Calculated properties

According to HSE06 hybrid DFT, the (1 1 0) surface of CaPb intermetallic (No. 123) (12.6 Å slab) has a calculated band gap of 0.00 eV. According to r2SCAN+D3(BJ), the barium gold oxide Ba2AuO4 (No. 139) has a calculated band gap of 0.00 eV. In experiments on bulk GaN (hexagonal, P63mc), the band gap is 3.44 eV (298 K). According to WC, rock-salt gallium(III) nitride (1 1 0) (No. 225) (7.5 Å slab) has a calculated band gap of 0.00 eV. According to DFT (PBEsol), YZr3 intermetallic (No. 194) has a calculated band gap of 0.00 eV. According to HSE06 hybrid DFT, the (10-10) surface of Zn3S2Te (P63mc) (10.3 Å film) has a calculated band gap of 1.28 eV. At the evGW0@r2SCAN level, wurtz-stannite Cu2HgSiS4 shows a calculated band gap of 1.26 eV. At the HSE06 hybrid DFT level, a (110) film of PtNiAl2 (about 8 Å thick, with Ga for the outermost Al) shows a calculated band gap of 0.00 eV. At the HSE06 hybrid DFT level, the (001) surface of Ti2NbCo3 (Imma) (11.7 Å film) shows a calculated band gap of 0.00 eV.